Computed values

* InRh$_6$Zr$_5$ (Immm): DFT (r2SCAN) theoretical band-gap energy 0.00 eV
* Al$_3$IrY$_2$ (P6$_3$/mmc): DFT (r2SCAN) formation energy from the elements -0.83 eV/atom
* K$_3$NbO$_9$P$_2$ (P2$_1$/c): DFT (r2SCAN) theoretical band-gap energy 3.50 eV
* Sr2Ag5Al3 (Ibam): DFT (r2SCAN) resistivity–mean free path product along the worst axis 34.3 ×10⁻¹⁶ Ω m²